{"compound": "cubic scandium oxide", "system": "substitutional vanadium on the Sc site, on the 24d site with 6 O neighbours at a mean 2.12 Å", "method": "HSE06 hybrid DFT", "nearest-neighbour V–O distance, charge state +2 [Å]": 1.82, "off-center distance of the V dopant, charge state +2 [Å]": 0.02, "nearest-neighbour V–O distance, charge state +1 [Å]": 1.89, "off-center distance of the V dopant, charge state +1 [Å]": 0.02, "nearest-neighbour V–O distance, charge state 0 [Å]": 2.01, "off-center distance of the V dopant, charge state 0 [Å]": 0.02}